Computed values

Calculations on Cd3ZnS2TeSe [Pm] (SL with (m, n) = (1, 1)) with DFT-PBE yield a m_e* of 0.08 m₀.
With HSE06@PBE, we obtain for a sheet of ZrAsBr (two layers, turned 180°, As over Br) a computed bandgap of 1.85 eV.
With DFT-PBEsol, we obtain for ScNbRuFe [P4mm] an E_form of -0.33 eV atom⁻¹.
Calculations on CsRbCu2S4 [Amm2] (SL with (m, n) = (3, 3)) with r2SCAN+D3(BJ) (remark: doubtful: it includes the strain energy of another functional's geometry) yield an E_form of -0.71 eV atom⁻¹.